{"formula": "O interstitial near the amorphous HfO2/amorphous SiO2 interface", "case": "5.0 Å deep in a-SiO2 from interface 1, 1 O + 1 Si bonded in charge state 0, 2 Si bonded in charge state -2", "xc": "HISS", "remark": "one site in one model; a metastable level in HSE06; the same calculation in HSE06 missed its lab check", "0/-1 trap level above the valence band edge of amorphous HfO2 [eV]": 4.09, "-1/-2 trap level above the valence band edge of amorphous HfO2 [eV]": 4.21}
{"formula": "V_O near the a-HfO2/a-Al2O3 interface", "case": "in the amorphous HfO2, 1.9 Å away from interface 1", "xc": "r2SCAN", "remark": "one site in one model; the glass itself may hold the carrier; the defect moves or rebonds away from this site; a lower structure may be missing; the same calculation in HSE06 missed its lab check", "+2/-2 trap level above the valence band edge of amorphous HfO2 [eV]": 3.79}